According to r²SCAN, an O atom (bonded to 1 In and 2 Ga; 2.93 Å from the defect) at an O vacancy (charge +2; the missing O was bonded to 3 In; nearest metals In at 2.3 Å, In at 2.4 Å, In at 3.0 Å, Ga at 3.5 Å and In at 3.6 Å) in InGaZnO<sub>4</sub> (amorphous, low density, 5.53 g/cm³) (remark: not checked against measurements; a learned potential made the glass; includes a lasting rearrangement of the glass; without the cell's charged background, about 0.2 eV higher per unit of positive charge; with the core hole its sign may differ) has an initial-state O 1s core-level shift (CLS) from the mean O binding energy in the defect-free film of 0.27 eV and an initial-state O 1s core-level binding energy shift relative to the same atom in the defect-free structure of 0.10 eV.
According to HSE06 on r2SCAN geometries, a Zn atom (neighbours O at 1.92, 1.99, 2.06 and 2.11 Å; H at 1.67 Å; nearest metal Zn at 2.82 Å; 1.67 Å from the defect) at interstitial H (charge 0; as H on metal; nearest metals Zn at 1.7 Å, Zn at 1.7 Å, Ga at 2.7 Å, Zn at 3.1 Å and In at 3.2 Å) in amorphous multicomponent oxide with In, Ga and Zn cations in a mole ratio of 1:1:2 (remark: a learned potential made the glass; the structure isn't a minimum in HSE06; the isotropic part lacks core polarization; this form is never the stable one in HSE06) has an a<sub>iso</sub>(⁶⁷Zn) of -65.1 MHz, a principal value of A(⁶⁷Zn) with the smallest magnitude of -51.9 MHz, a principal value of A(⁶⁷Zn) with the second-largest magnitude of -58.6 MHz and a principal ⁶⁷Zn HFCC (largest in magnitude) of -84.7 MHz.
According to PBE0-D3(BJ)//ωB97X-D3(BJ), dissociative electron ionisation of an isolated HfBr molecule (products: Hf, Br⁺, 2 e⁻) (remark: not checked against measurements; includes a large, rough spin-orbit shift; an atom's spin-orbit lowering may be too small) has a reaction threshold energy from thermochemistry at 0 K of 16.09 eV.
At the harmonic transition-state theory on rev-vdW-DF2 level, the dissociation of adsorbed SiHCl<sub>3</sub> into adsorbed SiHCl<sub>2</sub> and Cl on Ru(0001) (remark: this method missed its lab check on barriers; it probably has a faster way to split; the saddle is mainly another motion than the bond's breaking; further bonds break past the saddle) shows a log10 of the forward rate constant in s⁻¹ at 200 °C of 10.6, a log10 of the forward rate constant in s⁻¹ at 300 °C of 11.0, a log10 of the forward rate constant in s⁻¹ at 400 °C of 11.2, a common logarithm of the rate constant of the back reaction in s⁻¹ per site, at 300 °C and unit coverages of -13.5 and a log10 of the reaction probability per incident gas molecule at 300 °C of -0.8.
At the DD-PBE0 level, interstitial N<sub>2</sub> in an amorphous In–Ga–Zn oxide with atomic ratio In:Ga:Zn = 3:1:2 (at a void-edge site hosting molecular N<sub>2</sub> at q = 0, neither N coordinated to a metal, E<sub>F</sub> = E<sub>C</sub>, N<sub>2</sub> gas reference) (remark: a learned potential made the glass; not checked against measurements; without dispersion; one site in one model) shows a defect formation energy E^f[X^q] for q = 0 of 0.89 eV.
At the optB88-vdW on rev-vdW-DF2 geometries level, an ordered monolayer of the amine C4H11N (R-NH2 → RNH2*, R = butyl) on clean W(110) (4.04 molecules/nm², 2 per cell) (remark: not checked against measurements) shows a reaction energy per molecule relative to the uncoated surface and gas-phase molecules (negative = favorable) of -1.50 eV.
According to ωB97M-V/SMD//B3LYP-D4 with 12 explicit outer waters and a learned potential's vibrations, the aqueous conversion of [In(C2H4NO2)(H2O)4]²⁺ (octahedral, singlet, ligand bound by 1 O on N and 1 carbonyl O, protonated at amide N) to [In(C2H4NO2)(H2O)5]²⁺ (capped trigonal prismatic, singlet, ligand bound by 1 O on N and 1 carbonyl O, protonated at amide N) (balanced by liquid water; ligand, in any protonation state: acetohydroxamate) (remark: not checked against measurements; unsure by about 10 kJ/mol) has a standard Gibbs energy difference (products − reactants) at 25 °C of 22.0 kJ/mol.
At the LAK on r2SCAN geometries level, an O atom (bonded to 2 In and 1 Ga; 3.17 Å from the defect) at an O vacancy holding one H (charge -1; as H on metal; the missing O was bonded to 2 In and 1 Ga; nearest metals In at 1.4 Å, In at 1.9 Å, Ga at 2.2 Å, In at 3.4 Å and In at 3.4 Å) in amorphous In-Ga oxide (In:Ga = 2:1) (remark: such values missed their lab check; a learned potential made the glass; metals trap two of the electrons, and in HSE06 such forms are almost never as stable as charge +1) shows a C_Q (e²qQ/h) of ¹⁷O of 4.18 MHz.
According to scalar-relativistic r2SCAN, a pair of neutral Ni and Ga atoms in vacuum (lowest electronic state found, head-on collision, vs. center-of-mass energy) (remark: not checked against measurements) has an internuclear separation at closest approach for E = 1 eV of 1.668 Å, an internuclear separation at closest approach for E = 3 eV of 1.580 Å, an internuclear separation at closest approach for E = 10 eV of 1.417 Å, an internuclear separation at closest approach for E = 30 eV of 1.221 Å, an internuclear separation at closest approach for E = 100 eV of 0.987 Å and an internuclear separation at closest approach for E = 300 eV of 0.770 Å.
According to r²SCAN, an O atom (neighbours Ga at 1.83 Å (which has 3 O), Zn at 1.95 Å (4 O), In at 2.16 Å (6 O); 2.6 Å from the defect) at an O vacancy (charge +1; the missing O was bonded to 1 In, 1 Ga and 1 Zn; nearest metals Ga at 1.6 Å, Zn at 1.7 Å, In at 2.3 Å, Zn at 3.4 Å and In at 3.5 Å) in amorphous multicomponent oxide with In, Ga and Zn cations in a mole ratio of 5:1:3 (remark: not checked against measurements; a learned potential made the glass; it may ionize in a larger cell; this form is never the stable one in HSE06) has an isotropic component of the ¹⁷O hyperfine tensor of -46.4 MHz, a principal ¹⁷O hyperfine coupling constant of smallest magnitude of -35.7 MHz, a ¹⁷O hyperfine principal value (intermediate in magnitude) of -35.9 MHz and a principal value of A(¹⁷O) with the largest magnitude of -67.5 MHz.
At the ωB97M-V//ωB97X-D3(BJ) level, gaseous P(SH) (name: (sulfanyl)phosphorus) (remark: the singlet is spin-contaminated, so the true gap may differ much; a ground state's spin is unsure) shows a singlet–triplet splitting ΔE<sub>ST</sub> (singlet minus triplet, no ZPE) of 0.10 eV.
At the r2SCAN+rVV10 level, Si(111) with a full top-site Cl termination (one Cl per top Si atom) after adsorbing 1.7 Cl per nm² (surface area of 1.15 nm² per cell) (remark: a rebuilt layer, which a real surface needn't reach) shows a Bader charge before modification (mean), lifted surface Si bonded to 1 added Cl of 0.06 e, a mean Bader charge of lifted surface Si bonded to 1 Cl from the added atoms, after modification of 0.90 e, an initial (pre-modification) average length of the surviving Si–Si back bonds of a lifted surface Si that gains 1 Cl from the added atoms of 2.349 Å and an average length of the intact Si–Si back bonds after surface modification, for a lifted surface Si bonded to 1 added Cl of 2.408 Å.